Computed values

- aqueous [SiO2(C2H3O2)(OH)]²⁻, tetrahedral, singlet, ligand bound by 1 carboxyl O; ligand, in any protonation state: acetate: B3LYP-D4/C-PCM with 12 explicit outer waters average Si–O bond distance for coordinated carboxy groups 1.737 Å, average Si–O(oxo) bond length 1.593 Å, average Si–OH bond length 1.664 Å, nHB donated to outer-shell waters 1, H-bond count with outer waters (solute as acceptor) 9
- aqueous [Si(C2H3O2)2(OH)3]⁻, trigonal bipyramidal, singlet, ligand bound by 2 carboxyl O; ligand, in any protonation state: acetate: B3LYP-D4/C-PCM with 12 explicit outer waters average Si–O bond distance for coordinated carboxy groups 1.850 Å, average Si–OH bond length 1.659 Å, nHB donated to outer-shell waters 1, H-bond count with outer waters (solute as acceptor) 6